Calculated properties

TiSi (space group Pnma), P trapped at a vacancy of Ti, P next to 2 Si and 6 Ti, one Si atom moved from its own site to a site of Ti | DFT-r2SCAN | minimum P-Si distance: 2.41 angstrom | minimum P-Ti distance: 2.49 angstrom | distance from P to the nearest ideal Si lattice site (vacant): 0.06 angstrom